Simulation summary

formula	space group	method	total magnetic moment per atom [Bohr magnetons per atom]
YMnInBr6 (yttrium manganese indium bromide)	No. 163	r2SCAN+U+rVV10	0.0